DFT results

We ran HSE06 on N on Si's site next to a vacancy of Si in diamond cubic Si [Fd-3m] (charge 0, spin 1/2, about Cs symmetry, nucleus: Si with 4 Si at 2.36 Å, 5.92 Å from the atom with the most spin, mean of 2 alike) (remark: the isotropic part lacks core polarization) and found that its A_iso(²⁹Si) is -11.9 MHz and its anisotropic ²⁹Si hyperfine constant b (A∥ = a + 2b) is -2.01 MHz.